With PBEsol+DMFT, we obtain for HfFe4Zr [F-43m] (-2% uniaxial strain along [001]) a max. long-lived d moment (PM state) of 0.750 Bohr magnetons, a max. d-shell μ_inst of 1.937 Bohr magnetons and a quasiparticle mass enhancement factor m*/m_b of 1.893.

With PBEsol+DMFT, we obtain for Ti4Cu2Co [R-3m] (lattice parameters set to CoCu2Al4 values) a max. long-lived d moment (PM state) of 0.190 Bohr magnetons, a max. d-shell μ_inst of 1.670 Bohr magnetons and a quasiparticle mass enhancement factor m*/m_b of 1.203.

Calculations on nickel(III) sulfide [R-3m] (under an applied pressure of 4.5 GPa) with PBEsol+DMFT yield a max. long-lived d moment (PM state) of 0.054 Bohr magnetons, a max. d-shell μ_inst of 1.039 Bohr magnetons and a quasiparticle mass enhancement factor m*/m_b of 1.147.

With PBEsol+DMFT, we obtain for FeCu2Ga [P4/mmm] (on the lattice of FeNi2Ga) a max. long-lived d moment (PM state) of 1.465 Bohr magnetons, a max. d-shell μ_inst of 2.101 Bohr magnetons and a quasiparticle mass enhancement factor m*/m_b of 4.052.

Calculations on CoOsZr2 [R-3m] with PBEsol+DMFT (remark: not the ground state) yield a max. long-lived d moment (PM state) of 0.725 Bohr magnetons, a max. d-shell μ_inst of 1.550 Bohr magnetons and a quasiparticle mass enhancement factor m*/m_b of 2.063.

Calculations on Cr2PdTe6 [P-31m] (at 8 GPa) with PBEsol+DMFT yield a max. long-lived d moment (PM state) of 2.836 Bohr magnetons and a max. d-shell μ_inst of 3.155 Bohr magnetons.

With PBEsol+DMFT, we obtain for Ni4Co5 [I4/mmm] (+1.5% shear deformation between [001] and [110]) a max. long-lived d moment (PM state) of 0.951 Bohr magnetons, a max. d-shell μ_inst of 1.654 Bohr magnetons and a quasiparticle mass enhancement factor m*/m_b of 2.419.

Calculations on Pd8Ir [I4/mmm] (lattice parameters set to IrFe8 values) with PBEsol+DMFT yield a max. long-lived d moment (PM state) of 0.052 Bohr magnetons, a max. d-shell μ_inst of 0.735 Bohr magnetons and a quasiparticle mass enhancement factor m*/m_b of 1.067.

Calculations on CoGaNb6 [Pm-3] with PBEsol+DMFT yield a max. long-lived d moment (PM state) of 0.370 Bohr magnetons, a max. d-shell μ_inst of 1.740 Bohr magnetons and a quasiparticle mass enhancement factor m*/m_b of 1.238.

With PBEsol+DMFT, we obtain for RhSrF6 [R-3m] a max. long-lived d moment (PM state) of 0.922 Bohr magnetons and a max. d-shell μ_inst of 1.354 Bohr magnetons.

Calculations on Ga4ZnMn5 [P4/mmm] (+0.8% (001) biaxial strain) with PBEsol+DMFT yield a max. long-lived d moment (PM state) of 2.700 Bohr magnetons and a max. d-shell μ_inst of 3.051 Bohr magnetons.

With PBEsol+DMFT, we obtain for D022 Pt3V [I4/mmm] (-0.75% (100) biaxial strain) a max. long-lived d moment (PM state) of 0.641 Bohr magnetons, a max. d-shell μ_inst of 1.968 Bohr magnetons and a quasiparticle mass enhancement factor m*/m_b of 1.376.

With PBEsol+DMFT, we obtain for ordered Hf0.5Ti0.5TaO4 [P2/m] (under an applied pressure of 7.5 GPa) a max. long-lived d moment (PM state) of 0.843 Bohr magnetons, a max. d-shell μ_inst of 1.341 Bohr magnetons and a quasiparticle mass enhancement factor m*/m_b of 2.494.

Calculations on InRh6Ir [P4/mmm] (+3% strain along [001], no Poisson relaxation) with PBEsol+DMFT yield a max. long-lived d moment (PM state) of 0.129 Bohr magnetons, a max. d-shell μ_inst of 1.320 Bohr magnetons and a quasiparticle mass enhancement factor m*/m_b of 1.183.

Calculations on Al2CoPd6 [Fmmm] with PBEsol+DMFT yield a max. long-lived d moment (PM state) of 1.888 Bohr magnetons and a max. d-shell μ_inst of 1.981 Bohr magnetons.

With PBEsol+DMFT, we obtain for ZnPd3O6 [Cmmm] (-1.5% strain along [010], no Poisson relaxation) a max. long-lived d moment (PM state) of 0.000 Bohr magnetons and a max. d-shell μ_inst of 0.879 Bohr magnetons.

Calculations on AlNiBa2 [R3m] with PBEsol+DMFT yield a max. long-lived d moment (PM state) of 0.053 Bohr magnetons, a max. d-shell μ_inst of 0.917 Bohr magnetons and a quasiparticle mass enhancement factor m*/m_b of 1.063.

With PBEsol+DMFT, we obtain for SrNiPt3S5O3 [Cm] a max. long-lived d moment (PM state) of 1.712 Bohr magnetons and a max. d-shell μ_inst of 1.801 Bohr magnetons.

With PBEsol+DMFT, we obtain for RuYPO [P4/nmm] (-1% (001) biaxial strain) a max. long-lived d moment (PM state) of 0.040 Bohr magnetons, a max. d-shell μ_inst of 1.442 Bohr magnetons and a quasiparticle mass enhancement factor m*/m_b of 1.094.

Calculations on MoHfSe3Te [Pm] with PBEsol+DMFT yield a max. long-lived d moment (PM state) of 1.782 Bohr magnetons and a max. d-shell μ_inst of 2.405 Bohr magnetons.

With PBEsol+DMFT, we obtain for RbMnBi [P4/nmm] (remark: not the ground state) a max. long-lived d moment (PM state) of 3.932 Bohr magnetons and a max. d-shell μ_inst of 4.006 Bohr magnetons.

Calculations on VPb2O4 [I4/mmm] (lattice parameters set to Ba2VO4 values) with PBEsol+DMFT yield a max. long-lived d moment (PM state) of 0.769 Bohr magnetons, a max. d-shell μ_inst of 1.583 Bohr magnetons and a quasiparticle mass enhancement factor m*/m_b of 2.139.

With PBEsol+DMFT, we obtain for titanium diboride [P6/mmm] (lattice parameters set to CrB2 values) a max. long-lived d moment (PM state) of 0.055 Bohr magnetons, a max. d-shell μ_inst of 1.564 Bohr magnetons and a quasiparticle mass enhancement factor m*/m_b of 1.075.

Calculations on Zn4Co5Ta [P4/mmm] with PBEsol+DMFT yield a max. long-lived d moment (PM state) of 0.576 Bohr magnetons, a max. d-shell μ_inst of 1.435 Bohr magnetons and a quasiparticle mass enhancement factor m*/m_b of 1.855.